Simulation summary

* Li2BaSe2 in I4/mmm, interstitial H: the study of a defect (r2SCAN, against HSE06's band edges) defect formation energy (DFE) with EF at the center of the band gap, under defect-favoring growth conditions 1.74 eV
* BaSr₂O₃ in P3̄m1, N substitutional on O (N_O): the study of a defect (r2SCAN, against HSE06's band edges) defect formation energy (DFE) with EF at the center of the band gap, under defect-favoring growth conditions 1.30 eV, defect formation energy at mid-gap on the lowest-energy site under the most favorable growth conditions 1.30 eV
* Ca₂Bi₁₀O₁₇ in P1, F in an interstitial position (Fᵢ): the study of a defect (r2SCAN+rVV10, against HSE06's band edges) defect formation energy (DFE) with EF at the center of the band gap, under defect-favoring growth conditions 0.51 eV, formation energy of the interstitial with the Fermi level at midgap, referenced to the pure element -3.11 eV
* gallium nitride (GaN), Mg substitutional on Ga (Mg_Ga): the study of a defect (r2SCAN, against HSE06's band edges) defect formation energy (DFE) with EF at the center of the band gap, under defect-favoring growth conditions 0.82 eV
* n = 2 Ruddlesden–Popper Sr₃Ti₂O₇, Mg substitutional on Ti (Mg_Ti): the study of a defect (r2SCAN, against HSE06's band edges, with one trapped carrier's self-interaction removed) defect formation energy (DFE) with EF at the center of the band gap, under defect-favoring growth conditions 0.25 eV
* CdZnSn₂Sb₄ in I4̄, C in an interstitial position (Cᵢ): the study of a defect (r2SCAN+rVV10, against HSE06's band edges) defect formation energy (DFE) with EF at the center of the band gap, under defect-favoring growth conditions 4.50 eV, formation energy of the interstitial with the Fermi level at midgap, referenced to the pure element 4.50 eV
* MoSeS in P-3m1, Bi on Se's site: the study of a defect (r2SCAN+rVV10, against HSE06's band edges) defect formation energy (DFE) with EF at the center of the band gap, under defect-favoring growth conditions 0.71 eV
* ScSb3Te6 in R-3m, Ni on Sb's site: the study of a defect (r2SCAN+rVV10, against HSE06's band edges) defect formation energy (DFE) with EF at the center of the band gap, under defect-favoring growth conditions 0.87 eV
* MgTiN₂ in R3̄m, C substitutional on N (C_N): the study of a defect (r2SCAN, against HSE06's band edges) defect formation energy (DFE) with EF at the center of the band gap, under defect-favoring growth conditions 1.62 eV
* Cd₂SnSiP₄ in I4̄, Cu substitutional on Cd (Cu_Cd): the study of a defect (r2SCAN, against HSE06's band edges) defect formation energy (DFE) with EF at the center of the band gap, under defect-favoring growth conditions 0.32 eV, defect formation energy at mid-gap on the lowest-energy site under the most favorable growth conditions 0.32 eV
* hatchite (TlAgPbAs₂S₅), Li substitutional on As (Li_As): the study of a defect (r2SCAN+rVV10, against HSE06's band edges) defect formation energy (DFE) with EF at the center of the band gap, under defect-favoring growth conditions 0.84 eV
* SnTa2O6 in C2/c, interstitial N: the study of a defect (r2SCAN, against HSE06's band edges) defect formation energy (DFE) with EF at the center of the band gap, under defect-favoring growth conditions 4.48 eV, formation energy of the interstitial with the Fermi level at midgap, referenced to the pure element 3.45 eV
* scandium(III) selenide (Sc₂Se₃) in Fddd, H in an interstitial position (Hᵢ): the study of a defect (r2SCAN, against HSE06's band edges) defect formation energy (DFE) with EF at the center of the band gap, under defect-favoring growth conditions 1.41 eV
* 2H-LiNbS2 in P63/mmc, interstitial H: the study of a defect (r2SCAN+rVV10, against HSE06's band edges) defect formation energy (DFE) with EF at the center of the band gap, under defect-favoring growth conditions 1.68 eV
* 2H-SiC in P63mc, Ge on Si's site: the study of a defect (r2SCAN, against HSE06's band edges) defect formation energy (DFE) with EF at the center of the band gap, under defect-favoring growth conditions 0.87 eV
* InAlN₂ in Pmc2₁, Ni in an interstitial position (Niᵢ): the study of a defect (r2SCAN, against HSE06's band edges) defect formation energy (DFE) with EF at the center of the band gap, under defect-favoring growth conditions 3.29 eV, formation energy of the interstitial with the Fermi level at midgap, referenced to the pure element 2.68 eV